First-principles data

Calculations on NH2 adsorbed on hydroxylated MgO(111), with 13.1 bridging OH per nm² (coverage 1.09 per nm², intact) with r2SCAN+rVV10 yield a shortest hydrogen bond (N-H···O, from the adsorbate's H to the acceptor) of 2.18 Å and a largest change in N-H bond length on adsorption of 0.007 Å.

Calculations on SiH3(NMe2) adsorbed on amorphous Si3N4 with 4.3 F and 4.3 NH per nm² (not dissociated, surface concentration 0.86E14 cm-2) with r2SCAN+rVV10 (remark: one small patch, and a learned potential made the glass; the surface is metastable, as it has a lower form) yield a shortest hydrogen bond (N-H···N, from the surface's H to the acceptor) of 2.00 Å, a largest change in C-N bond length on adsorption of 0.015 Å and a largest change in Si-N bond length on adsorption of 0.013 Å.

With r2SCAN+rVV10, we obtain for ZrCp(NMe2)3 adsorbed on hydroxylated β-Ga2O3(010), with 5.8 terminal OH and 5.8 bridging OH per nm² (not dissociated, surface concentration 0.73E14 cm-2) a shortest hydrogen bond (O-H···N, from the surface's H to the acceptor) of 1.74 Å, a largest change in Zr-C bond length on adsorption of -0.088 Å, a largest change in Zr-N bond length on adsorption of 0.069 Å and a largest change in C-N bond length on adsorption of 0.012 Å.

Calculations on pyridine adsorbed on GaN(10-10), with one F on each top Ga and one H on each top N (not dissociated, surface concentration 1.01E14 cm-2) with r2SCAN+rVV10 yield a shortest hydrogen bond (N-H···N, from the surface's H to the acceptor) of 1.77 Å.

With r2SCAN+rVV10, we obtain for Ti(NMe2)4 adsorbed on Si0.5Ge0.5(100), with OH on each dimer's Si and H on its Ge, on alternate sides of the row (not dissociated, surface concentration 0.82E14 cm-2) (remark: one random arrangement of the alloy) a shortest hydrogen bond (O-H···N, from the surface's H to the acceptor) of 1.80 Å, a largest change in Ti-N bond length on adsorption of 0.051 Å and a largest change in C-N bond length on adsorption of 0.015 Å.